Computed values

Q: What does HSE06//r²SCAN+rVV10 give for GaN(10-10) bearing one F on each top Ga and one H on each top N, with 4.1 × 10¹⁴ N cm⁻² replaced by 3 F each (in-plane supercell area: 0.99 nm2)?
A: The shift of the vacuum level from the unmodified surface (against the potential deep in the slab) is 1.32 eV.

Task: estimate the HSE06//r²SCAN+rVV10 result for HCl-covered tetragonal SrTiO3(001), TiO2-terminated, at 14.9 HCl per nm², starting from the bare surface (in-plane supercell area: 1.21 nm2) (remark: a rebuilt layer, which a real surface needn't reach).
Answer: shift of the vacuum level from the unmodified surface (against the potential deep in the slab) 2.54 eV

Task: estimate the rev-vdW-DF2//r²SCAN+rVV10 result for initially bare rutile SnO2(110), after adsorbing 3.1 HF per nm² (1.29 nm² cell) (remark: sensitive to the slab's thickness).
Answer: shift of the vacuum level from the unmodified surface (against the potential deep in the slab) 0.19 eV

Task: estimate the HSE06//r²SCAN+rVV10 result for rearranged bare monoclinic ZrO2(001) after adsorption of 0.9 HF/nm² (in-plane supercell area: 1.07 nm2).
Answer: shift of the vacuum level from the unmodified surface (against the potential deep in the slab) -0.41 eV

Q: What does HSE06//r²SCAN+rVV10 give for Ge(100)-(2×1), with one Cl on each dimer atom, after adsorbing 18.8 O per nm² (1.28 nm² cell) (remark: a rebuilt layer, which a real surface needn't reach; r2SCAN+rVV10 missed its lab check on level shifts)?
A: The shift of the vacuum level from the unmodified surface (against the potential deep in the slab) is -0.21 eV.

Task: estimate the rev-vdW-DF2//r²SCAN+rVV10 result for 5.3 nm⁻² HF adsorbed on β-Si3N4(0001) with 6.0 nm⁻² NH2 and 6.0 nm⁻² NH (in-plane supercell area: 1.50 nm2).
Answer: shift of the vacuum level from the unmodified surface (against the potential deep in the slab) 0.44 eV